Calculations on an unsupported (110) nanosheet comprising 5 cationic layers of c-HfO2 (Fm-3m) (adsorbates: none, symmetry: constrained) with r²SCAN+rVV10 (remark: not checked against measurements) yield a bulk energy difference ΔE, parent phase minus monoclinic (P21/c) phase of 203.1 meV per cation.
Calculations on a vacuum-separated ZrO2 (001) slab containing 2 cation planes and constructed from the non-centrosymmetric orthorhombic structure (space group Pca2_1) (c is the polar axis, 2 O per 27 Å² exchanged for F on each surface (2 F per O), faces assigned from the as-cleaved polarization) with PBEsol on r²SCAN+rVV10 geometries (remark: not checked against measurements) yield a bulk energy difference ΔE, parent phase minus monoclinic (P21/c) phase of 52.3 meV per cation.
Calculations on a vacuum-separated Hf0.5Zr0.5O2 (011) slab containing 8 cation planes and constructed from the non-centrosymmetric orthorhombic structure (space group Pca2_1) (c as the polar axis, Hf layers alternating with Zr layers, each surface carrying 3 adsorbed NH3 per 37 Å²) with r²SCAN on r²SCAN+rVV10 geometries (remark: not checked against measurements) yield a bulk energy difference ΔE, parent phase minus monoclinic (P21/c) phase of 54.6 meV per cation.